DFT results

When bulk Rh2O3 (III, Pbca) is measured, the band gap is 1.2 eV. We ran HSE06 on a (1 0 0)-oriented surface of rhodium(III) oxide(II) (14.5 Å film) and found that its calculated direct gap Eg,dir is 2.200 eV.
We ran vdW-DF on the (110) surface of antifluorite Li2S [Fm-3m] (8.0 Å film) and found that its ionization potential is 5.4 eV.
We ran LDA on Cd_In (12-fold site) in HfCoIn5 [P4/mmm] (1 in 20) and found that its density of states within about 0.4 eV of the Fermi energy is 0.471 states/eV per atom.
When a neutral Ru interstitial in Nb8RuAl3C4 [Imm2] (32-atom cell) is calculated with rMS-RPBEl, the density of states within about 0.4 eV of the Fermi energy is 0.459 states/eV per atom.
When S_Mo⁰ (next to 3 S and 3 Se) in WMo2S3Se3 [P3m1] (36-atom cell, from the pure elements) is calculated with r²SCAN+D3(BJ)-ATM, the formation energy is 6.1 eV.
When V_Sn⁰ (next to 2 Si and 2 Sn) in ordered Sn0.5Ge0.125Si0.375 [P1] (32-atom cell) is calculated with SCAN, the density of states within about 0.4 eV of the Fermi energy is 0.184 states/eV per atom.
When a (10-11)-oriented HfNiSi surface [R-3m] (7.0 Å film) is calculated with HSE12s, the work function is 4.0 eV.
When Ba_K in KCuC2 [P42/mmc] (1 in 8) is calculated with r²SCAN, the unit-cell parameter a is 4.875 angstrom, the unit-cell edge length c is 7.558 angstrom, the mean dopant-site bond length (CN = 8) is 3.058 angstrom and the volume change per atom is -0.370 %.